With PBEsol, we obtain for the jump of one solute Hf atom into a neighboring Ir vacancy in iridium (Ir) (Fm-3m, cubic) (jump distance 2.72 Å, fractional displacement (0, 0.5, 0.5)) (remark: not checked against measurements) a migration energy Em of 1.57 eV.
Calculations on the jump of one solute W atom into a neighboring Nb vacancy in niobium (Nb) (Im-3m, cubic) (jump distance 2.86 Å, fractional displacement (0.5, 0.5, 0.5)) with PBEsol (remark: not checked against measurements) yield a migration energy Em of 1.13 eV.
With r2SCAN, we obtain for the jump of one solute Ag atom into a neighboring Ru vacancy in ruthenium (Ru) (P63/mmc, hexagonal) (jump distance 2.7 Å, fractional displacement (1, 1, 0)) (remark: not checked against measurements) a migration energy Em of 1.38 eV.
With PBEsol, we obtain for the jump of one solute Al atom into a neighboring Rh vacancy in rhodium metal (Rh) (Fm-3m, cubic) (jump distance 2.69 Å, fractional displacement (0, 0.5, 0.5)) (remark: not checked against measurements) a migration energy Em of 0.73 eV.
Calculations on the jump of one solute Nb atom into a neighboring Mo vacancy in molybdenum (Mo) (Im-3m, cubic) (jump distance 2.73 Å, fractional displacement (0.5, 0.5, 0.5)) with r2SCAN (remark: not checked against measurements) yield a migration energy Em of 1.21 eV.